Formula  Symmetry  Case  Theory  Remark  Result
tetragonal Pd-Au-In compound Pd4AuIn3  P4/mmm, No. 123  neutral indium antisite on the palladium site (In_Pd) (site 2 of 2), supercell of 32 atoms  HSE12  -  density of states within about 0.4 eV of the Fermi level 0.258 states/eV per atom
tetragonal V-Mo-Ir compound V14MoIr  P4/mmm, No. 123  neutral missing vanadium atom (Va_V) (site 1 of 5), supercell of 32 atoms  r2SCAN  -  density of states within about 0.4 eV of the Fermi level 1.242 states/eV per atom
cubic Ti-Fe-Zn compound TiFe4Zn  F-43m, No. 216  silver-on-zinc substitution (Ag_Zn), 1 out of 4  r²SCAN+rVV10  doubtful  density of states within about 0.4 eV of the Fermi level 0.713 states/eV per atom; spin polarisation near the Fermi level -46.02 %; net spin moment of the cell 31.67 μB; largest spin moment on one atom 2.546 μB
Heusler FeCo2Ge  Fm-3m  Mn substituting for Ge, 1 in 8  r2SCAN  -  density of states within about 0.4 eV of the Fermi level 0.209 states/eV per atom; spin polarisation near the Fermi level 58.32 %; net spin moment of the cell 51 μB; largest spin moment on one atom 3.618 μB
WTi2VC4  R-3m  neutral C vacancy (next to 3 Ti and 3 V), 32-atom cell  LDA  -  density of states within about 0.4 eV of the Fermi level 0.397 states/eV per atom
tetragonal Zr-Pd-In compound Zr3Pd12In  P4/mmm, No. 123  -  r²SCAN+SOC  -  density of states within about 0.4 eV of the Fermi level 0.157 states/eV per atom
trigonal hafnium silicide Hf5Si4  P-31m, No. 162  neutral oxygen interstitial (O_i), supercell of 54 atoms  PBEsol  -  density of states within about 0.4 eV of the Fermi level 0.441 states/eV per atom
B8 aluminum monophosphide  -  oxygen-on-phosphorus substitution (O_P), 1 out of 24  SCAN  doubtful  density of states within about 0.4 eV of the Fermi level 0.111 states/eV per atom